crystal & symmetry & theory & remark & ΔEf [eV/atom] \\
\hline
NbO₄Ru & Cmmm, orthorhombic & DFT-PBEsol & doubtful: it includes the strain energy of another functional's geometry & -1.92 \\